DFT results

| Crystal | Symmetry | Case | Method | Average volume per atom [Å³ per atom] |
|---|---|---|---|---|
| Sn3O5 | P21/c | - | r2SCAN+rVV10 | 14 |
| AlCaSn | #194 | - | DFT-r2SCAN | 26 |
| O3ScTl3 | #12 | - | DFT-r2SCAN | 21 |
| AsCu3P | #63 | - | r2SCAN+rVV10 | 15 |
| Bi3O8Ta | #2 | - | DFT-r2SCAN | 14 |
| CuF8W | #4 | - | r2SCAN+rVV10 | 14 |
| FePt2W | #139 | - | DFT-r2SCAN | 14 |
| PtSe4W | #149 | - | r2SCAN+rVV10 | 22 |
| FO4PSn2 | #4 | NM calculation | r2SCAN+rVV10 | 15 |
| Bi2CMg5 | #62 | - | r2SCAN+rVV10 | 21 |
| CoTiMoS6 | Pm | - | r2SCAN+rVV10 | 17 |
| CaCoN | #131 | - | DFT-r2SCAN | 15 |
| NOP | #5 | - | DFT-r2SCAN | 16 |
| O10Y6 | #164 | - | DFT-r2SCAN | 14 |
| Y3CuO5 | P21/m | no spin | DFT-r2SCAN | 14 |
| Zr2GeN4 | Pnma | - | DFT-r2SCAN | 13 |